wurtzite indium nitride (space group P6₃mc, #186), Br on the N site, Δμ_Br = -1.53 eV, Δμ_N = -0.2 eV, relative to the elemental phases by r2SCAN with HSE06 band edges + a hydrogenic model with r2SCAN's band mass (remark: an unsure finite-size correction; not converged with the cell's size; not checked against measurements) -> E_form at the VBM (q = +1) -0.10 eV, E_form at the VBM (q = 0) 0.57 eV
Al₇BN₈ (space group Cm, #8), C on the Al site, ordered alloy, 4-fold N-coordinated 4b site, mean host bond length 1.90 Å, pure-element chemical potentials by HSE06 hybrid DFT (remark: not checked against measurements) -> E_form at the VBM (q = -3) 18.65 eV
Si2CN4 (space group Aea2), Mo on C's site, with chemical potentials relative to the elements of -1.71 eV for Mo and 0 eV for C by r2SCAN with HSE06 band edges (remark: the host itself is unstable; the chemical potentials are unsure; not converged with the cell's size; an unsure finite-size correction; not checked against measurements) -> E_form at the VBM (q = -3) 16.99 eV, E_form at the VBM (q = -4) 22.70 eV
As₂Se₃ (arsenic triselenide) (space group C2/m, #12), Ir on the As site, 4i site, CN = 6 (Se), d_avg = 2.68 Å, optimal growth limit for incorporation, with μ_Ir − μ_Ir(elemental) = -1.58 eV and μ_As − μ_As(elemental) = -0.31 eV by r2SCAN+rVV10 with HSE06 band edges (remark: not checked against measurements) -> E_form at the VBM (q = 0) 0.63 eV, formation energy ΔE_f with the Fermi level at the center of the bandgap 0.63 eV
cubic boron arsenide (space group F4̄3m, #216), Pb on the B site, under the most favourable growth conditions for the dopant, Δμ_Pb = -0.22 eV and Δμ_B = -0.24 eV relative to the elemental phases by r2SCAN with HSE06 band edges (remark: not converged with the cell's size; not checked against measurements) -> E_form at the VBM (q = +1) 4.06 eV, E_form at the VBM (q = 0) 5.80 eV, formation energy ΔE_f with the Fermi level at the center of the bandgap 4.98 eV
ordered Mg₀.₅Zn₀.₅Se (space group P4̄m2, #115), P interstitial, alloy with ordered site occupancies, growth conditions best suited to forming the defect, μ_P − μ_P(elemental) = 0 eV by r2SCAN+rVV10 with HSE06 band edges (remark: a lower state may be missing; not checked against measurements) -> E_form at the VBM (q = +2) 1.14 eV, E_form at the VBM (q = +1) 1.41 eV, E_form at the VBM (q = 0) 2.81 eV, E_form at the VBM (q = -1) 4.53 eV, formation energy ΔE_f with the Fermi level at the center of the bandgap 2.81 eV
ordered In₀.₅Al₀.₅P (space group P4̄m2, #115), Cr on the Al site, under the most favourable growth conditions for the dopant, Δμ_Cr = -1.01 eV and Δμ_Al = -1.35 eV relative to the elemental phases by r2SCAN with HSE06 band edges (remark: not checked against measurements) -> E_form at the VBM (q = +1) 0.91 eV, E_form at the VBM (q = 0) 1.40 eV, E_form at the VBM (q = -1) 2.57 eV, E_form at the VBM (q = -2) 4.75 eV, formation energy ΔE_f with the Fermi level at the center of the bandgap 1.40 eV
rhombohedral perovskite lanthanum aluminate, Cl interstitial, at the chemical-potential limit giving the lowest formation energy, Δμ(Cl) = -1.27 eV (elemental reference) by r2SCAN with HSE06 band edges (remark: a lower state may be missing; the guest may have taken a host atom's site; not checked against measurements) -> E_form at the VBM (q = +1) 5.08 eV, formation energy ΔE_f with the Fermi level at the center of the bandgap 7.74 eV